| crystal | system | theory | remark | log10 of the net rate per site in s⁻¹, ignoring competing reactions (150 °C) | log10 of the net rate per site in s⁻¹, ignoring competing reactions (250 °C) | log10 of the net rate per site in s⁻¹, ignoring competing reactions (350 °C) | log10 of the net rate per site in s⁻¹, ignoring competing reactions (450 °C) |
|---|---|---|---|---|---|---|---|
| a-Si₃N₄ with 4.3 F/nm² and 4.3 NH/nm² | reaction N-H* + HfCp(NMe2)3 → N-Hf(C5H5)(NMe2)2* + HNMe2 (HfCp(NMe2)3 = (cyclopentadienyl)tris(dimethylamido)hafnium), 1.16 nm² cell, gas at 10 Pa | transition-state theory on r²SCAN+rVV10 | this method missed its lab check on sticking probabilities; crowded by its periodic images; its edge-sharing tetrahedra may be unusually reactive; one patch of a glass that a learned potential made; other bonds change too; the adsorbed molecule has a nearly broken bond; the slab has a lower form | -1.4 | -2.3 | -2.9 | -3.3 |